{"formula": "orthorhombic CaLaO(BO₃)", "sg": "Pnma", "xc": "hybrid DFT (HSE06)", "optical permittivity ε_opt": 3.04, "refraction index": 1.74, "birefringence Δn": 0.026, "electronic zero-frequency reflectivity R(0)": 0.073, "clamped-ion polarisability [Å³ per formula unit]": 9.73}
{"formula": "tetragonal EuOs₂P₂", "sg": "I4/mmm", "xc": "DFT (r2SCAN)", "mean on-site force constant Φ_ii of Eu [N/m]": 66, "mean on-site force constant Φ_ii of Os [N/m]": 291, "mean on-site force constant Φ_ii of P [N/m]": 221}
{"formula": "InSe", "sg": "C2/m", "case": "at 300 K", "xc": "r2SCAN+rVV10", "median speed of the phonons responsible for heat conduction along the hardest heat-flow direction [km/s]": 0.88, "median heat-carrier lifetime in the least thermally conductive direction [ps]": 19}
{"formula": "monoclinic La₃AgO₆", "sg": "P2/m", "xc": "DFT (r2SCAN)", "mean polar LO phonon energy [meV]": 52}
{"formula": "trigonal SrMg₅Sb₄", "sg": "P3̄m1", "xc": "r2SCAN+rVV10", "r.m.s. amplitude of thermal vibration of Sr along the c-axis at T = 298 K [Å]": 0.105, "Sr RMS displacement ⊥ c at 298 K [Å]": 0.107, "r.m.s. amplitude of thermal vibration of Mg along the c-axis at T = 298 K [Å]": 0.126, "Mg RMS displacement ⊥ c at 298 K [Å]": 0.126, "r.m.s. amplitude of thermal vibration of Sb along the c-axis at T = 298 K [Å]": 0.101, "Sb RMS displacement ⊥ c at 298 K [Å]": 0.103}
{"formula": "monoclinic Sr₃MgGe₂O₈", "sg": "C2/c", "case": "absolute temperature 300 K", "xc": "DFT (r2SCAN)", "phonon frequency at 50% of cumulative κ_lat (grain size 100 nm) [1/cm]": 69, "phonon frequency at 90% of cumulative κ_lat (grain size 100 nm) [1/cm]": 346}
{"formula": "monoclinic Na₂SnTeO₆", "sg": "P2₁/c", "case": "n-type conduction", "xc": "HSE06 + spin-orbit coupling", "Seebeck coefficient α for a doping density of 1e+18/cm³ at room temperature [μV K⁻¹]": -387, "Seebeck coefficient α for a doping density of 1e+19/cm³ at room temperature [μV K⁻¹]": -197, "Seebeck coefficient α for a doping density of 1e+20/cm³ at room temperature [μV K⁻¹]": -61}
{"formula": "trigonal Rb₃NaRu₂O₈", "sg": "P3̄m1", "xc": "hybrid DFT (HSE06)", "optical permittivity ε_opt": 2.85, "refraction index": 1.69, "birefringence Δn": 0.032, "electronic zero-frequency reflectivity R(0)": 0.065, "clamped-ion polarisability [Å³ per formula unit]": 22.8}
{"formula": "fluorite-type PtAl₂", "sg": "Fm3̄m", "xc": "DFT (r2SCAN)", "TCR at room temperature [% per K]": 0.38, "ρ(77 K) [micro-ohm cm]": 1.0, "resistivity of a 8 nm nanowire along the most favorable of the three axes at room temperature [micro-ohm cm]": 18, "current-weighted MFP at room temperature [nm]": 13, "Drude relaxation time at room temperature [fs]": 11, "electronic thermal conductivity from the Wiedemann–Franz law at room temperature [W/(m K)]": 110}
{"formula": "monoclinic ZnWO₄", "sg": "P2/c", "case": "n-type conduction", "xc": "r2SCAN + spin-orbit coupling", "Seebeck coefficient α for a doping density of 1e+18/cm³ at 600 K [μV K⁻¹]": -662, "Seebeck coefficient α for a doping density of 1e+19/cm³ at 600 K [μV K⁻¹]": -464, "Seebeck coefficient α for a doping density of 1e+20/cm³ at 600 K [μV K⁻¹]": -272, "Seebeck coefficient α for a doping density of 1e+21/cm³ at 600 K [μV K⁻¹]": -115}
{"formula": "orthorhombic Zr₃Rh", "sg": "Cmcm", "xc": "DFT (r2SCAN)", "median phonon energy weighted by contribution to the resistivity at 77 K [meV]": 12}
{"formula": "trigonal YCrSeO₆", "sg": "P3̄1c", "case": "absolute temperature 300 K", "xc": "r2SCAN+U", "a-axis κ_ph within one 100 nm crystallite [W/(m K)]": 9.2, "phonon thermal conductivity in the b direction inside one 100 nm grain [W/(m K)]": 9.2, "phonon thermal conductivity in the c direction inside one 100 nm grain [W/(m K)]": 6.7}
{"formula": "hexagonal GdTa₇O₁₉", "sg": "P6̄c2", "case": "absolute temperature 300 K", "xc": "DFT (r2SCAN)", "phonon thermal conductivity [W/(m K)]": 2.4, "lattice thermal conductivity κ_pure of isotopically pure material [W/(m K)]": 2.4, "κ_ph with boundary scattering for 100 nm grains [W/(m K)]": 1.8, "thermal diffusivity due to phonons [mm²/s]": 0.95, "volumetric heat capacity at constant volume [MJ/(m³ K)]": 2.51, "anharmonic linewidth/frequency (heat-capacity-weighted, %)": 4.9}
{"formula": "orthorhombic TiTaB₂", "sg": "Amm2", "xc": "DFT (r2SCAN)", "Drude plasma energy [eV]": 5.0, "⟨v_F²⟩^(1/2) [×10⁶ m/s]": 0.53, "Allen–Dynes logarithmically averaged phonon energy [meV]": 37, "λ-weighted rms phonon frequency √⟨ω²⟩ [meV]": 50, "λ⟨(ħω)²⟩ [meV²]": 740, "median phonon energy weighted by α²F(ω)/ω [meV]": 36}
{"formula": "triclinic MgNiW₂O₈", "sg": "P1", "case": "absolute temperature 600 K", "xc": "r2SCAN+U", "lattice thermal conductivity along the a axis [W/(m K)]": 3.1, "phonon thermal conductivity along b [W/(m K)]": 2.9, "lattice thermal conductivity κ_l in the c direction [W/(m K)]": 2.2}
{"formula": "cubic spinel CdIn₂O₄", "xc": "DFT (r2SCAN)", "α_e": 0.889, "electron polaron binding energy E_p [meV]": 56, "polaron mass for electrons [m₀]": 0.24, "hole polaron coupling constant (Froehlich alpha)": 4.68, "E_b (hole polaron) [meV]": 312, "polaronic hole mass [m₀]": 33}